{"formula": "CsSrInI6", "sg": "P312", "xc": "DFT (r2SCAN)", "heat of formation [eV per atom]": -1.47}
{"formula": "GaGeP", "sg": "P3m1, no. 156", "xc": "DFT (PBEsol)", "heat of formation [eV per atom]": -0.24}